{"compound": "alpha-Al2O3", "space_group": "R-3c", "system": "Mg on Al's site next to Y on Al's site, charge 0, spin 1/2, about C1 symmetry, nucleus: O with 4 Al at 1.86 to 1.99 Å, 2.55 Å from the atom with the most spin", "method": "r²SCAN on HSE06 geometries", "quadrupole coupling eQVzz/h of ¹⁷O [MHz]": 1.59, "net spin on the atom (in its Voronoi cell) [electrons]": 0.061}
{"compound": "baddeleyite (zirconia)", "system": "Os_Zr defect, charge -3, spin 1/2, about C1 symmetry, nucleus: O with 1 Os at 2.01 Å and 3 Zr at 2.09 to 2.24 Å, 2.01 Å from the atom with the most spin", "method": "PBEsol on HSE06 geometries", "remark": "this charge is never the stable one; the sign means little, as η is near 1", "quadrupole coupling eQVzz/h of ¹⁷O [MHz]": 1.86}